Calculated properties

Calculations on monoclinic MgBe<sub>5</sub>N<sub>4</sub> in P2/m, #10 with DFT (PBE) yield a volume of 7.3 Å³ per atom.
With DFT (r2SCAN), we obtain for monoclinic La<sub>3</sub>FeSb<sub>6</sub> in C2/m, #12 a volume of 29.5 Å³ per atom.
Calculations on tetragonal RbNaF<sub>2</sub> in P4/mmm, #123 with DFT (r2SCAN) yield a volume of 18.1 Å³ per atom.
With DFT (r2SCAN), we obtain for orthorhombic ScOs<sub>2</sub>B<sub>3</sub> in Cmcm, #63 a volume of 10.7 Å³ per atom.
Calculations on tetragonal CaCu<sub>2</sub>O<sub>4</sub> in I4<sub>1</sub>/a, #88 (spin polarization neglected) with DFT (PBE) yield a volume of 11.4 Å³ per atom.
Calculations on NaCu(CN)2 in P3m1 with DFT (r2SCAN) yield a volume of 13.7 Å³ per atom.
Calculations on rhombohedral CrNi<sub>3</sub>Si<sub>4</sub> in R3, #146 with DFT (PBE) yield a volume of 11.6 Å³ per atom.
With r2SCAN+rVV10, we obtain for trigonal TaCS in P-3m1, #164 a volume of 15.2 Å³ per atom.
With DFT (PBE), we obtain for tetragonal Y<sub>5</sub>Au<sub>2</sub>Sb in I4/mcm, #140 a volume of 26.8 Å³ per atom.
Calculations on cubic Na<sub>2</sub>Sn<sub>3</sub> in P4<sub>1</sub>32, #213 with DFT (r2SCAN) yield a volume of 29.3 Å³ per atom.
With r2SCAN+rVV10, we obtain for Cs2CaScBr6 in P-6m2 a volume of 34.2 Å³ per atom.
Calculations on MgAl2H8 in C2 with vdW-DF-cx yield a volume of 10.4 Å³ per atom.